DFT results

Q: What does r2SCAN+rVV10 give for SnLa$_4$TeSe$_2$ (Imma, #74)?
A: The heat of formation is -1.8 eV per atom.

Task: estimate the r2SCAN+U result for K2RaMnV2O8 (P-3m1).
Answer: magnetic moment at the Mn site 4.23 μ_B and magnetic moment at the V site 0.07 μ_B

Task: estimate the r2SCAN result for hexagonal MoNi2P4W (P-6m2, #187).
Answer: atomic volume 13 Å3/atom

Task: estimate the r2SCAN+rVV10 result for YPSe$_2$S$_2$ (P$\bar{1}$, #2).
Answer: hole DOS mass m$_{dh}$ 3.0 m_0, hole effective density of states (Nv) at 300 K 1.3e+20 per cm³ and energy offset between the first and second valence bands 0.09 eV

Task: estimate the r2SCAN result for Al$_4$Ga$_2$NiY (P4/mmm, #123).
Answer: real part of the dielectric function at 633 nm 4.8 and imaginary permittivity ε″ at 633 nm 22

Q: What does r2SCAN+U shifted to the HSE06 gap give for La2NiPtO6 (P21/c)?
A: The refractive index n (λ → ∞) is 2.30, the ion-clamped dielectric constant is 5.31, the refractive index n (λ = 589 nm) is 2.39, the birefringence in the long-wavelength limit is 0.022, the birefringence at 589 nm is 0.024 and the reciprocal dispersive power is 21.

Task: estimate the r2SCAN result for Cu$_2$Ti$_3$ (I4/mmm, #139).
Answer: heat of formation -0.1 eV per atom

Task: estimate the r2SCAN result for IrRuSr$_2$Si$_2$ (P$\bar{4}$m2, #115).
Answer: L* value 65, a* coordinate in CIELAB color space 6, CIE 1976 b* coordinate 4 and CIELAB chroma 7

Q: What does r2SCAN give for Ba6PtAu (P-31c)?
A: The net spin moment is 0.1 μB/atom.

Q: What does r2SCAN give for Cr$_2$PrB$_6$ (Immm, #71)?
A: The elastic constant C$_{11}$ is 411 GPa, the elastic constant C$_{12}$ is 77.5 GPa, the elastic constant C$_{13}$ is 74.4 GPa, the elastic constant C$_{22}$ is 357 GPa, the elastic constant C$_{23}$ is 130 GPa and the elastic constant C$_{33}$ is 489 GPa.

Task: estimate the r2SCAN result for Ba2NiAuN (P4/mmm).
Answer: atomic volume 24 Å3/atom

Q: What does r2SCAN+rVV10 give for MnCsS$_2$ (C2/c, #15)?
A: The c-axis hole mass m$_h$,c is 1.1 m_0 and the m$_h$* normal to the bc plane is 47 m_0.